First-principles data

Within BEEF-vdW, Ga_Sn (site 2 of 2) in NbMoSn₂S₈ (Pmm2) (1 out of 4) is found to have a substitutional energy of 0.4 eV. Ti_Cr in β-dichromium nitride (P3̄1m) (1 out of 18) was studied in r2SCAN, where its substitutional energy equals -1.9 eV. Pt_Ni (next to 12 Ni) in Ni₇Sn (Fm3̄m) (1 out of 28) was studied in PBEsol, where its substitutional energy equals -0.7 eV. Within r2SCAN+D4, P_Se (3-fold site) in RbTlCdSe₂ (C2/m) (1 out of 12) (remark: doubtful: it includes the strain energy of another functional's geometry) is found to have a substitutional energy of 2.3 eV. Sb_Cd in zincblende cadmium sulfide (F4̄3m) (1 out of 16) was studied in PBEsol+D3(BJ) (remark: doubtful: it includes the strain energy of another functional's geometry), where its substitutional energy equals 2.8 eV. Y_Sc in ScInTe₃ (Cc) (1 out of 6) was studied in r2SCAN (remark: doubtful: it includes the strain energy of another functional's geometry), where its substitutional energy equals -0.6 eV. Mo_Re (site 2 of 3) in Cs₄Re₆Se₁₃ (C2/c) (1 out of 12) was studied in HSE06 (remark: doubtful: it includes the strain energy of another functional's geometry), where its substitutional energy equals 0.1 eV. Sb substituting for S in Ba3Cr2S6 (R-3c) (1 in 24) was studied in r2SCAN (remark: not the ground state), where its substitutional energy equals 3.2 eV. Ta_Ti in delta′-dititanium nitride (I4₁/amd) (1 out of 20) was studied in r2SCAN, where its substitutional energy equals 0.8 eV. Ge_P (4-fold site) in Ca₂AgZn₂P₃ (P6₃/mmc) (1 out of 18) was studied in BEEF-vdW (remark: doubtful: it includes the strain energy of another functional's geometry), where its substitutional energy equals 1.1 eV. Br_Te (site 6 of 6) in HfMo₃Se₂Te₆ (P3m1) (1 out of 24) was studied in PET-OMat-S (machine-learned potential) (remark: doubtful: it includes the strain energy of another functional's geometry), where its substitutional energy equals -1.3 eV. Within PBEsol, In_Mn in MnAl (manganese aluminum) (Pm3̄m) (1 out of 16) is found to have a substitutional energy of 2.0 eV. Within PBEsol, In_Ti in karrooite (magnesium dititanate) (1 out of 12) is found to have a substitutional energy of 7.3 eV. Mn substituting for Ti in TiV2N (P4/nmm) (1 in 8) was studied in r2SCAN (remark: doubtful), where its substitutional energy equals 2.5 eV. Ge substituting for Ga (site 2 of 2) in Ag2CdZn3Ga2S8 (P1) (1 in 4) was studied in HSE06, where its substitutional energy equals 2.4 eV. Pb_Al (next to 6 Al and 6 Ga) in Ga₂Al₃ (R3̄m) (1 out of 21) was studied in r2SCAN, where its substitutional energy equals 1.2 eV. Within r2SCAN, Re_Mn in Cu₄MnTe₄ (I4̄2m) (1 out of 4) is found to have a substitutional energy of 2.3 eV. Ag_Cu (site 3 of 3) in Ca₂Cu₄AlGe₃ (C222) (1 out of 12) was studied in HSE06, where its substitutional energy equals 0.4 eV. Within PET-OMat-S+D3(BJ) (machine-learned potential), Ge_Ag (site 1 of 2) in Ag₃PS₄ (silver thiophosphate) (Pmn2₁) (1 out of 12) is found to have a substitutional energy of 0.7 eV. Within PBEsol, P_O (3-fold site) in La₂PbSnO₆ (R3) (1 out of 24) is found to have a substitutional energy of 4.9 eV. Cl_Te (site 4 of 4) in HfSnS₂Te₂ (P3m1) (1 out of 12) was studied in LDA (remark: doubtful: it includes the strain energy of another functional's geometry), where its substitutional energy equals -1.7 eV. Rb substituting for Cs in Cs2Sb2Al2O7 (P-3m1) (1 in 6) was studied in SevenNet-l3i5 (machine-learned potential), where its substitutional energy equals 0.0 eV. Na_Mg (site 2 of 3) in Mg₃Cd₃Se₂Te₄ (P3m1) (1 out of 9) was studied in LDA (remark: doubtful: it includes the strain energy of another functional's geometry), where its substitutional energy equals 1.5 eV. Within HSE06, Pd_Zr in tetragonal zirconia (1 out of 16) is found to have a substitutional energy of 11.1 eV. As_Ge in CaMgGe (P4/nmm) (1 out of 8) was studied in SevenNet-l3i5 (machine-learned potential), where its substitutional energy equals -0.9 eV. Cs substituting for Ba (site 1 of 2) in BaTiO3 (C2221) (1 in 6) was studied in MACE-MPA-0 (machine-learned potential), where its substitutional energy equals 4.5 eV. Within SevenNet-0 (machine-learned potential), Zn_Si in SiO₂ (silica) (P6₃22) (1 out of 12) is found to have a substitutional energy of 8.7 eV. Within r2SCAN, Ge substituting for Pd in PdAl (P213) (1 in 16) (remark: doubtful) is found to have a substitutional energy of 2.6 eV. Si substituting for V in D022 VAl3 (I4/mmm) (1 in 9) was studied in SOGGA11, where its substitutional energy equals 3.0 eV. Within PBEsol, Ag_Zn (site 1 of 5) in IrZn₁₅ (P6̄m2) (1 out of 45) is found to have a substitutional energy of -0.1 eV. Sr_Ba in BaSn₂Ge₂ (I4/mmm) (1 out of 5) was studied in r2SCAN, where its substitutional energy equals 0.6 eV. Sb_Se in NiCo₂Se₄ (I4₁/amd) (1 out of 16) was studied in LDA (remark: doubtful: it includes the strain energy of another functional's geometry), where its substitutional energy equals 0.8 eV.